Formula, Space group, System, Method, Remark, Result
Si, -, "substitutional S complexed with substitutional Bi, charge 0, spin 1/2, about Cs symmetry, nucleus: Si with 4 Si at 2.35 to 2.37 Å, 3.73 Å from the atom with the most spin, mean of 2 alike", DD-PBE0 on HSE06 geometries, probably depends on the cell's size; the isotropic part lacks core polarization, isotropic part of the ²⁹Si hyperfine tensor -17.9 MHz; ²⁹Si anisotropic HFCC A_aniso (A∥ = A_iso + 2A_aniso) -0.88 MHz
"bare tetragonal SrTiO3(001), SrO-ended", -, "ordered monolayer of the carboxylic acid C7H6O2 (R-COOH → RCOO* + H*, R = phenyl, H* on a surface anion)", r2SCAN+rVV10 on rev-vdW-DF2 geometries, this kind of calculation missed its lab check, "grafting density giving the lowest per-molecule energy (of 2.2, 3.3 and 4.95) 2.20 molecules/nm²"
SiCHCH2(ads) → CH2CH(ads) + Si(ads) on Al/Cu-terminated θ-CuAl2(101), -, -, harmonic transition-state theory on r2SCAN+rVV10//rev-vdW-DF2, the same calculation in rev-vdW-DF2 missed its lab check on barriers, "decadic logarithm of the forward rate coefficient in s⁻¹ at 200 °C 4.6; decadic logarithm of the forward rate coefficient in s⁻¹ at 300 °C 6.1; decadic logarithm of the forward rate coefficient in s⁻¹ at 400 °C 7.2; log10 k_b (s⁻¹ per site, unit coverages) at 300 °C 4.0"
reaction Al(Me-amd)I* → Al(Me-amd)* + I* on Al/Cu-terminated η2-CuAl(001) (axes b < c < a), -, "Me-amd: N,N'-dimethylacetamidinate", optB88-vdW//rev-vdW-DF2, the same calculation in rev-vdW-DF2 missed its lab check; the saddle has no imaginary mode on a rigid slab; the top lies below the separated reactants or products, "forward barrier E_a,fwd, referenced to the adsorbed reactant 0.55 eV"
gas-phase protonolysis TS for SiF2(NH2)2 + NH3 → SiF(NH2)3 + HF, -, on the singlet potential energy surface, ωB97X-D3(BJ), -, bond-forming H···F distance 1.21 angstrom; Mayer's bond order for the nascent hydrogen-fluorine bond 0.42
bare MgO(100), -, "surface O atom (bonded to 4 Mg, and to Ta of the adsorbate; 0.7 Å above the adsorbate-free surface's top heavy atom) beside intact adsorbed TaCl5, coverage 0.71 per nm²", r2SCAN ΔSCF on r2SCAN+rVV10 geometries, "its lab check passed, but had no case like this; a bond of the surface opens", BE(O 1s) relative to E_vac of the surface prior to adsorption (single-line experimental calibration) 535.37 eV; ΔE_B(O 1s) relative to the substrate line 1.50 eV; ΔBE_initial(O 1s) vs. substrate peak 2.31 eV; relaxation contribution to the O 1s chemical shift with respect to the substrate peak -0.81 eV
sapphire (Al2O3), -, "O self-interstitial complexed with a Ge-on-Al substitution, charge 0, spin 1/2, about C1 symmetry, nucleus: Al with 7 O at 1.85 to 2.15 Å, 1.87 Å from the atom with the most spin", DFT-HSE06, this charge is never the stable one; the isotropic part lacks core polarization, a_iso(²⁷Al) -29.6 MHz; ²⁷Al anisotropic hyperfine constant b (A∥ = a + 2b) 0.96 MHz
cubic Y2O3, Ia-3, "F on O's site next to Zr on Y's site, charge +1, spin 1/2, on the Y site with 6 O at a mean 2.28 Å, about C1 symmetry, nucleus: Y with 6 O at 2.25 to 2.34 Å, 3.48 Å from the atom with the most spin", PBEsol on HSE06 geometries, hardly checked against measurements for such a metal; the isotropic part lacks core polarization, ⁸⁹Y isotropic hyperfine coupling constant -10.1 MHz; ⁸⁹Y dipolar hyperfine coupling constant T (A∥ = A_iso + 2T) -0.32 MHz
RhCp(CO)2 adsorbed on Rh(211) precovered with 11.2 H per nm², -, 1.78 nm² cell, rev-vdW-DF2, "this method missed its lab check on clean surfaces; an adsorbate's ring lies on the surface, and has nearly left its metal; a bond is so stretched that an adsorbate may be little more than its pieces; it may split as it lands", change in adsorption energy relative to the clean surface (positive = weaker binding) 1.12 eV
the reaction MoO2(acac)2* → MoO2(CH3C(O)CHC(CH2)O)(acac)* + H* on Mo(321) precovered with 5.4 CO per nm², -, "1.67 nm² cell, acac: acetylacetonate", r2SCAN+rVV10//rev-vdW-DF2, "the same calculation in rev-vdW-DF2 missed its lab check on clean surfaces' barriers; the surface itself rearranges; the layer rearranges into a higher form than its reference, and a lower one may exist", "forward barrier E_a,fwd, referenced to the adsorbed reactant 1.00 eV; E_TS relative to the gas-phase reactant -4.46 eV"
a single Ir adatom on Ag(111) under 3% of biaxial tension, -, -, r2SCAN+rVV10, functionals disagree on its spin, "d(ad–Ag), shortest, most stable site 2.62 angstrom; elevation above the unadsorbed surface's outermost atom at the energetically lowest site 1.84 angstrom; net atomic charge from Bader analysis at the most stable site -0.26 e; magnitude of the Hirshfeld atomic spin population N↑ − N↓ of the adatom at the minimum-energy site 1.66 μ_B; E_hcp − E_fcc 0.005 eV"
surface reaction SiH4_ad → SiH3_ad + H_ad on Si-terminated NbSi2(10-12) in the presence of 16.9 coadsorbed Nb per nm², -, surface cell area 1.53 nm², r2SCAN+rVV10//rev-vdW-DF2, the same calculation in rev-vdW-DF2 missed its lab check on clean surfaces' barriers; the surface itself rearranges; the layer rearranges into a lower form than its reference; an adsorbed state may be short-lived; it may split as it lands; counts from the reactant's rearranged layer; the layer is metastable, "forward barrier E_a,fwd, referenced to the adsorbed reactant 0.02 eV"
a Ge dangling bond (backed by three O) with added F near the interface of GeO2 on Ge(111), -, 5.9 Å into the amorphous GeO2 from interface 2, DFT-HSE06, one site in one model, "net magnetic moment (spin only) in charge state 0 0.00 μ_B; d_min of the F atom (bond to Ge, q = 0) 1.701 angstrom; IAO partial charge on F (charge state 0) -0.51 e"
anatase TiO2, I41/amd, "Cr on Ti's site, charge +2, spin 1, about Cs symmetry, nucleus: O with 1 Cr at 1.78 Å and 2 Ti at 2.02 Å, 1.78 Å from the atom with the most spin", DFT-HSE06, "a lower, rearranged state exists; the ground state is unsure", local p-channel spin population (PAW-sphere projection) -0.035 electrons
"N,H-codoped tetragonal ZrO2 (P42/nmc) with anion-site fractions of 1.56% N and 1.56% H", -, fully relaxed Zr32O62NH supercell, DFT-r2SCAN, the same calculation in r2SCAN+rVV10 missed its lab check, ΔE relative to the polar Pca2_1 phase 29.3 meV per formula unit
indium phosphide (InP), F-43m, "N substituting for P at the P core of a 30° Shockley partial, Burgers vector 1/6⟨112⟩, line along ⟨110⟩, glide plane (111), core structure: glide set, with its core atoms paired along the line, one defect per 16.7 Å of line", dielectric-dependent r2SCAN hybrid on r2SCAN geometries, the same calculation in r2SCAN missed its lab check in Si, binding energy to the dislocation in charge state 0 (positive = attractive) 0.52 eV
clean Al(111), -, "reaction CoCp2 → Co(C5H5)* + C5H5* (dissociative adsorption), 1.10 nm² surface cell", RPBE//r2SCAN+rVV10, r2SCAN+rVV10 missed its lab check on barriers; a higher saddle may lie on the way; the saddle covers only a later part of the step; the saddle covers only part of the step, energy barrier of the reverse step 1.71 eV
Co_3 cluster on the bare TiSi2(001) surface of the C54 phase, -, "lowest-energy configuration found, surface reaction allowed", r2SCAN+rVV10, "this method missed its lab check; may include a change of the surface itself; it reacts with the surface, and a lower structure may well be missing; the thin slab distorts; the surface is metastable, as it has a lower form", binding energy per atom relative to isolated adatoms (positive = bound) 0.19 eV; cluster binding energy per atom with respect to atoms in vacuum (> 0 if bound) 5.50 eV
m-HfO2, -, "Ta-on-Hf substitution complexed with an Al-on-Hf substitution, ground-state configuration in each charge state", DFT-HSE06, the pair may not be bound; the supercell may bias an open shell's anisotropy; not checked against measurements, "formation energy relative to the unstrained crystal at -1.5% hydrostatic volume strain, charge -2, Fermi energy at the valence band edge -30 meV; formation energy relative to the unstrained crystal at +1.5% hydrostatic volume strain, charge -2, Fermi energy at the valence band edge 71 meV; change in defect formation energy at -2% biaxial strain in the (001) plane for charge state -2, with the Fermi level at the VBM -247 meV; change in defect formation energy at +2% biaxial strain in the (001) plane for charge state -2, with the Fermi level at the VBM 200 meV; strain-induced shift in formation energy for charge state q = -2 with E_F at the valence band maximum, uniaxial stress along [100], ε = -1% 73 meV; strain-induced shift in formation energy for charge state q = -2 with E_F at the valence band maximum, uniaxial stress along [100], ε = +1% -64 meV"
solid Nd(C5H4SiMe3)3 (C5H4SiMe3 has SMILES C[Si](C)(C)c1cc[cH-]c1), -, "molecular crystal, space group Pbca, 8 formula units per primitive cell", rev-vdW-DF2, -, "dens. 1.413 g cm⁻³; min(a, b, c) 8.255 angstrom; length of the second-longest crystallographic axis 21.868 angstrom; longest lattice parameter 28.955 angstrom"
a-In-Zn-O (cation ratio In:Zn = 1:1), -, "In atom (neighbours O at 2.08, 2.17, 2.22, 2.34 and 2.36 Å; H at 1.83 Å; nearest metal Zn at 2.91 Å; 1.83 Å from the defect) at interstitial H (charge -1; as H on metal; nearest metals In at 1.8 Å, In at 1.9 Å, Zn at 2.9 Å, Zn at 3.0 Å and Zn at 3.2 Å)", LAK on r2SCAN geometries, "such values missed their lab check, which had only other elements; a learned potential made the glass; usually not the lowest form at this charge", C_Q(¹¹⁵In) -210 MHz; η_Q 0.80
F-covered AlN(0001) (3 F per 4 topmost Al), -, "surface Al atom (bonded to 3 N and F; 1.8 Å below the adsorbate-free surface's top heavy atom) beside intact adsorbed EtSH, θ = 1.00 nm⁻²", r2SCAN ΔSCF on r2SCAN+rVV10 geometries, "its lab check passed, but had no case like this; the slab has an unscreened polarization field; a bond of the surface opens", relaxation contribution to the Al 2p3/2 chemical shift with respect to the substrate peak 0.29 eV
atomic Al adsorbed on Al/Ir-terminated IrAl(110) precovered with 9.8 Al per nm², -, surface cell area 1.02 nm², rev-vdW-DF2, the search may have missed a lower arrangement of the layer, net QTAIM charge on the adsorbate -0.05 e; Δφ on adsorption 0.12 eV; largest harmonic frequency of the adsorbed species 253 cm⁻¹
initially adsorbate-free Cu(111) slab with O added at an areal density of 9.1 nm⁻², -, "recoil ejection of Cu from the surface, 0 K, 0.66 nm² cell, one trajectory: Cu kicked outward along the normal with 7.825 eV, 6 Cu-Cu and 2 Cu-O bonds to the surface, 0.75 Å below the topmost atom", r2SCAN molecular dynamics, "may be off, as the trajectory didn't conserve energy well", Cu height change z(108.06 fs) − z(0) 3.52 angstrom; Cu height change z(135.06 fs) − z(0) 4.04 angstrom; Cu height change z(162.06 fs) − z(0) 4.52 angstrom
amorphous In-Ga-Zn oxide (In:Ga:Zn = 5:1:6), -, "30 In atoms, defect-free, quenched sample 7", HSE06 on r2SCAN geometries, "such values missed their lab check, which had only other elements; a learned potential made the glass", mean absolute ¹¹⁵In NQCC (C_Q) over all In nuclei 203 MHz; mean absolute ¹¹⁵In quadrupolar coupling constant C_Q over the 15 sites coordinated by 5 O atoms 221 MHz; mean absolute ¹¹⁵In quadrupolar coupling constant C_Q over the 13 sites coordinated by 6 O atoms 180 MHz
amorphous In-Zn oxide (In:Zn = 1:5), -, "O atom (bonded to 1 In and 3 Zn at 1.93 to 2.26 Å), defect-free, quenched sample 4", DFT-r2SCAN, such values missed their lab check; a learned potential made the glass, electric quadrupole coupling constant C_Q of the O-17 nucleus -1.22 MHz; η_Q 0.18
a-InGaZnO (In:Ga:Zn = 4:1:1), -, "In atom (with a share of the trapped electrons; neighbours O at 2.10, 2.19, 2.21, 2.34 and 2.50 Å; nearest metal In at 2.74 Å; 2.72 Å from the defect) at interstitial H (charge -1; as a hydroxyl; nearest metals In at 2.6 Å, In at 2.7 Å, In at 2.7 Å, In at 3.0 Å and In at 3.1 Å)", r2SCAN ΔSCF, "not checked against measurements; a learned potential made the glass; it may ionize in a larger cell; metals trap two of the electrons, and in HSE06 such forms are almost never as stable as charge +1; without the cell's charged background, about 0.2 eV higher per unit of positive charge", In 3d core-level shift (CLS) from the mean In binding energy in the pristine film -0.40 eV
gallium nitride (GaN), -, "Ga self-interstitial complexed with a P-on-N substitution, total magnetic moment 0 μB for q = +3 and 1 μB for q = +2, metastable configuration at q = +2", DFT-HSE06, one charge is never the lowest (negative U), total mass-weighted distortion ΔQ (+3/+2) 1.93 amu^½ Å; largest atomic displacement between the +3 and +2 charge states 0.17 angstrom
α-AlF3(01-12) at its fivefold-coordinated site, -, "ligand transfer F* + BCl3 → Cl* + BFCl2, which hands Cl to a top Al atom (originally bonded to 5 F; already with 1 Cl in place of as many F), 1.92 nm² surface cell", r2SCAN+rVV10, not checked against measurements; other bonds change too; the ligand ends on another atom, ΔE_rxn (separated reactants → separated products) -0.26 eV
Zr2Al2O7 in non-crystalline form, -, "reaction Zr-O + HCl → Zr-Cl + H-O of one molecule with one Zr-O bond, for a single typical 2.17 Å bond, target Zr 8-fold coordinated by O, leaving O attached to 1 Al and 2 Zr at 97° and 112° to the bond", r2SCAN+rVV10, this method missed its lab check on reaction energies; a learned potential made the glass; other bonds change too; the search is unsure in glasses with a metal; the molecule splits at another bond first; the attacked bond doesn't fully break, Gibbs free energy of reaction at 25 °C with each gas at 1 bar 2.83 eV; Gibbs free energy of reaction at 400 °C with each gas at 1 bar 3.47 eV; Gibbs free energy of reaction at 900 °C with each gas at 1 bar 4.29 eV
RuSi, Pm-3m, "dissolved La, rich limits set by the pure elements or spontaneous vacancies, ignoring other compounds", optB86b-vdW on r2SCAN geometries, the same calculation in r2SCAN missed its lab check; this route is in doubt, "activation energy for Ru-vacancy-mediated diffusion at equilibrium under Ru-rich conditions, referenced to the most stable site 6.11 eV; equilibrium activation energy Q for diffusion via Ru vacancies in the Si-rich limit, measured from its lowest-energy site 4.30 eV"
a-InGaZnO (In:Ga:Zn = 2:1:3), -, "14 O atoms (those within 4 Å of the defect) at an O vacancy holding one H (charge -1; as H on metal; the missing O was bonded to 2 In and 1 Ga; nearest metals In at 1.9 Å, Ga at 1.9 Å, In at 2.4 Å, Zn at 2.6 Å and Zn at 3.3 Å)", DFT-r2SCAN, "not checked against measurements; a learned potential made the glass; it may ionize in a larger cell; metals trap two of the electrons, and in HSE06 such forms are almost never as stable as charge +1; without the cell's charged background, about 0.2 eV higher per unit of positive charge", average initial-state O 1s core-level binding energy shift relative to the same atoms in the defect-free structure -0.08 eV